At the PET-OMat-S+D3(BJ) (machine-learned potential) level, Hf2ZrSSe5 (P3m1, #156) (under biaxial strain of +1.5% in the (0001) plane) shows a strain energy of 4.700 meV/atom and an average in-plane stress (σxx + σyy)/2 (tensile > 0) of 2.018 GPa.

At the GGA-PBE level, HfTiO4 (Pmmm) shows a hole effective mass (harmonic mean over directions) of 2.349 mₑ.

According to GGA-PBE, Si3As4 (P-43m, #215) (using the Ge3As4 cell parameters) has a second-order elastic constant C44 of 35.91 GPa, a Poisson's ratio (Voigt–Reuss–Hill average) of 0.188, a longitudinal sound speed in the polycrystalline material of 4.630 km/s, a transverse wave speed cT in a polycrystalline solid of 2.872 km/s and a Debye temperature derived from elastic moduli of 326.4 K.

At the GGA-PBEsol level, ordered LiTa0.5Nb0.5O3 (R-3, #148) (uniaxial strain ∥ [0001]: -1.2%) shows an atomic volume of 10.5 A^3/atom.